DFT results

Calculations on the reaction SiCH3* + H* → CH4* + Si* on Si/Ti-terminated Ti5Si3(0001) with optB88-vdW//rev-vdW-DF2 (remark: the same calculation in rev-vdW-DF2 missed its lab check; the program warned about an electronic state; a stray imaginary mode, so a lower structure may lie near; a lower path, on which other bonds change too, may exist; a much lower path may exist) yield an activation barrier from the separately adsorbed reactants of 3.99 eV.
Calculations on the reaction Ir(EtCp)(chd)* + O* → Ir(cyclo[C(CHCH3)CHCHCHCH])(chd)* + OH* on Ir(111) precovered with 7.4 O per nm² (1.61 nm² cell, chd: 1,3-cyclohexadiene) with rev-vdW-DF2 (remark: this method missed its lab check on clean surfaces' barriers; includes a transfer of charge that depends on the cell, and is probably overstated; an adsorbed state may be short-lived) yield an activation barrier from the separately adsorbed reactants of 0.97 eV.
Calculations on the Al(CH3)3* + CuCl* → Al(CH3)3Cl* + Cu* reaction on η2-phase CuAl(001) (Al/Cu-terminated, b < c < a) with RPBE//rev-vdW-DF2 (remark: only an estimate, as no saddle converged; further bonds break past the saddle) yield an activation barrier from the separately adsorbed reactants of 0.75 eV.
With r²SCAN+rVV10//rev-vdW-DF2, we obtain for the reaction Ni(iPr-amd)2* + H* → Ni(iPr-amd)* + HiPr-amd* on Ni/Si-terminated NiSi(111) precovered with 2.6 H per nm² (1.54 nm² cell, HiPr-amd: N,N'-diisopropylacetamidine, iPr-amd: N,N'-diisopropylacetamidinate) (remark: the same calculation in rev-vdW-DF2 missed its lab check on clean surfaces' barriers; the layer rearranges into a higher form than its reference, and a lower one may exist; a lower path may have been missed) an activation barrier from the separately adsorbed reactants of 0.74 eV.